Simulation summary

Crystal  Space group  System  Functional  Remark  Result
RhAl  Pm-3m  Ru randomly substituted for Rh, 11.8 per 100 lattice sites, or 24% of the Rh sites  PBEsol  -  density of states at the Fermi level 0.17 states/(eV atom)
quartz (SiO2)  P3_221  complex of a vacancy on the O sublattice and B on the Si site, net spin 1 μB at charge 0 and 0 μB at charge -1  DD-r2SCAN  the pair isn't bound at some charges  transition level ε(−1/0) measured from the VBM 7.27 eV; transition level ε(−1/0) measured down from the CBM 3.31 eV
gaseous SiCl(OH)2  -  name: chlorodihydroxosilicon  binary-encounter-Bethe (BEB) theory on Hartree-Fock orbitals with an ωB97M-V threshold  not checked against measurements  electron-impact ionisation rate coefficient for Maxwellian electrons at kT = 2 eV 2.3e-16 m³/s; electron-impact ionisation rate coefficient for Maxwellian electrons at kT = 3 eV 1.7e-15 m³/s; electron-impact ionisation rate coefficient for Maxwellian electrons at kT = 5 eV 1.1e-14 m³/s; electron-impact ionisation rate coefficient for Maxwellian electrons at kT = 10 eV 5.7e-14 m³/s
a Si dangling bond (backed by two N and one O) with added Cl near the interface of Si4O5N2 on Si(001)  -  1.9 Å into the amorphous Si4O5N2 from interface 1  HSE06  one site in one model  net spin polarization N↑ − N↓ in charge state 0 0.00 Bohr magnetons; shortest bond distance from the Cl atom, to a neighbouring Si, charge state 0 2.035 Å; net atomic charge on the Cl atom from IAO population analysis, charge state 0 -0.27 e